Computed values

r²SCAN with broken-symmetry determinants run on NV defect (q = −1) in 3C-SiC with one C atom in a back position and strain components of −1%, −1.6% and +0.5% finished: energy of the singlet state above the triplet = 0.12 eV